Simulation summary

single Mo adatom on Cu(111) with Pt in a quarter of its top layer
functional: DFT-PBEsol
remark: the same calculation in r2SCAN+rVV10 missed its lab check on metal adatoms; the added element's arrangement is assumed
atomic adsorption energy with respect to the isolated atom (negative means binding): -3.120 eV

gas-phase reaction InEt2(hmds) → InEt(hmds) + Et, hmds: bis(trimethylsilyl)amido
functional: r2SCAN-D4//PBE0-D3(BJ)
remark: not checked against measurements
bond dissociation enthalpy at 298 K: 208.4 kJ mol⁻¹

Si0.5Ge0.5(100)-(2×1), with one H on each dimer atom, reaction Si-H* + BCl3 → Si-BCl2* + HCl (ligand exchange on a hydrogen-ended surface), 1.22 nm² cell
functional: rev-vdW-DF2//r2SCAN+rVV10
remark: not checked against measurements; one random arrangement of the alloy
precursor-state adsorption energy before reaction (negative = bound): -0.27 eV
net reaction energy including product desorption, from separated reactants to separated products: 0.51 eV
ΔE_rxn from the separated reactants to the adsorbed products, prior to desorption: 0.35 eV
E_des of the gaseous product: 0.16 eV

OH-terminated 4H-SiC(0001) (one OH per surface Si atom), butanethiol adsorbed, 0.98 nm² cell, gas at 10 Pa
functional: transition-state theory on ωB97M-V//r2SCAN+rVV10
remark: not checked against measurements; on the hexagonally stacked one of this polytype's two terraces
lg θeq for molecular adsorption at 250 °C, with no reactions considered: -8.4

Al on the Ga site near the a-SiO2/a-InGaZnO4 heterointerface (interface model 2), 6.4 Å into the amorphous InGaZnO4 from interface 1
functional: DFT-r2SCAN
remark: one site in one model; shallow levels aren't counted
stable defect charge from VBM to CBM of amorphous InGaZnO4: 0.00 e

Nb in #229, unsupported nanowire of diameter 1.24 nm with its axis along [111], made, 19 atoms per repeat
functional: PBEsol on rescaled r2SCAN geometries
remark: functionals differ widely on its moments
maximum atomic magnetic moment: 0.00 Bohr magnetons

amorphous InGaZnO4, O atom (bonded to 1 In, 1 Ga and 2 Zn; 3.69 Å from the defect) at an O vacancy (charge +2; the missing O was bonded to 1 Ga and 2 Zn; nearest metals Zn at 2.6 Å, Zn at 2.8 Å, Zn at 2.9 Å, Ga at 2.9 Å and Ga at 3.5 Å)
functional: DFT-r2SCAN
remark: such values missed their lab check; a learned potential made the glass
¹⁷O quadrupolar coupling constant C_Q: 3.69 MHz
asymmetry parameter η of the electric field gradient tensor: 0.53

NMe3 adsorbed on α-cristobalite SiO2(101) with 2.4 OSiMe3 and 2.4 OH per nm², coverage 0.61 per nm², intact
functional: r2SCAN+rVV10
remark: distant slab atoms move, so it may depend on the cell's size; one of several forms of this termination
Bader net charge on the adsorbed molecule or its fragments: 0.08 e
vacuum level shift upon adsorption: -0.21 eV

OH-terminated m-ZrO2(-111) (4.5 bridging OH nm⁻²), C atom (in C5H9O2; bonded to 2 O and C) of reacted tBuCOOH (split into C5H9O2 (on Zr) and H (on O)), coverage 0.75 per nm²
functional: r2SCAN on r2SCAN+rVV10 geometries
remark: other products may be lower
Bader effective charge of carbon in the ground state: 1.62 e

gas-phase reaction SiMe3Cl → SiMe2Cl + Me
functional: PBE0-D3(BJ)
bond dissociation enthalpy at 298 K: 375.2 kJ mol⁻¹
reaction entropy at a temperature of 298 K and a pressure of 1 bar: 173 J/(mol K)

α-phase AlF3(11-20), reaction AlH* + F* + SiH4(g) → AlH2* + SiH3F(g) at a top Al atom (originally bonded to 5 F), 1.39 nm² cell
functional: rev-vdW-DF2//r2SCAN+rVV10
remark: not checked against measurements
ΔE of ligand uptake: 1.06 eV

bare Ru(0001), triethylaluminium adsorbed on a full inhibitor layer of aniline (bound by aniline → C6H6N* + ½ H2; 1.9 per nm²), less one molecule per cell,, 1.57 nm² cell, gas at 10 Pa
functional: transition-state theory on r2SCAN+rVV10
remark: not checked against measurements; with estimated vibrations
lg θeq for molecular adsorption at 250 °C, with no reactions considered: 0.0

[In(C3H2O4)2(H2O)2]⁻ in aqueous solution, octahedral, singlet, ligand bound by 4 carboxyl O; ligand, in any protonation state: malonate
functional: ωB97M-V/SMD//B3LYP-D4 with no outer waters
remark: a structure keeps a stray imaginary mode
q_IAO(In): 1.57 e
mean intrinsic atomic orbital charge per malonate ligand: -1.45 e
average H2O ligand charge (IAO): 0.17 e
q_IAO(most positive H): 0.439 e

the gas-phase ion-pair formation e⁻ + As(O)H2 → As(O)H⁺ (rearranged) + H⁻ + e⁻
functional: PBE0-D3(BJ)//ωB97X-D3(BJ)
remark: not checked against measurements
thermodynamic threshold (T = 0 K): 9.30 eV

reaction IrCp(CO)2* + O* → Ir(cyclo[CCHCHCHCH])(CO)2* + OH* on Ir(111)
functional: optB88-vdW//rev-vdW-DF2
remark: the same calculation in rev-vdW-DF2 missed its lab check
energy barrier measured from the isolated adsorbed reactants: 1.27 eV

amorphous In-Ga-Zn oxide (In:Ga:Zn = 3:2:1), In atom (neighbours O at 2.05, 2.07, 2.11, 2.18, 2.58 and 2.58 Å; nearest metal In at 3.32 Å; 3.31 Å from the defect) at interstitial H (charge 0; as H on metal; nearest metals Zn at 1.7 Å, Zn at 2.3 Å, Ga at 2.9 Å, Ga at 3.2 Å and Ga at 3.3 Å)
functional: DFT-r2SCAN
remark: a learned potential made the glass; the structure isn't a minimum in HSE06; this method's Ga and In couplings were 30 to 70% too small in two measured radicals; the isotropic part lacks core polarization; this form is never the stable one in HSE06
isotropic ¹¹⁵In HFCC: -19.4 MHz
¹¹⁵In HFCC (smallest-magnitude principal component): -18.8 MHz
¹¹⁵In HFCC (intermediate-magnitude principal component): -19.2 MHz
¹¹⁵In hyperfine coupling tensor principal component (largest in magnitude): -20.2 MHz